Simulation summary

When Ir-193 Mossbauer data on orthorhombic IrZn2 [Pnma] is calculated with r²SCAN, the Ir isomer shift δ (vs. Ir metal) is -1.08 mm/s. When Ir-193 Mossbauer data on tetragonal NdIrSi3 [I4mm] is calculated with r²SCAN, the Ir isomer shift δ (vs. Ir metal) is 0.68 mm/s.